Calculated properties

Compound & Space group & Theory & Electron effective mass m* [m_0] \\
\hline
NaBaSb & P-62m & r²SCAN+rVV10 & 0.37 \\